Calculated properties

BaNi2Si2 (Cmcm, No. 63) | r2SCAN, from the optical spectrum | ωp,intra 3.21 eV
PbNb2CCl2 (P-3m1, No. 164) | r2SCAN+rVV10, from the optical spectrum | ωp,intra 5.37 eV